crystal; symmetry; theory; E_form [eV/atom]
Cu-Al-Sn compound Cu₆AlSn; Pmm2, no. 25; SevenNet-l3i5 (machine-learned potential); -0.10